With r²SCAN+rVV10, we obtain for In_2 cluster on the clean TiC(100) surface (lowest-energy 2D structure, lying flat) a d_min(In-In) in the cluster of 3.22 angstrom, a nearest-neighbour distance to surface C of 2.35 angstrom, an overall charge state of the cluster from Bader charge analysis of 0.65 e, a sum of the Hirshfeld spin moments of the cluster atoms of 0.0 Bohr magnetons and an E_adh, frozen free-cluster reference (positive = bound) of 3.30 eV.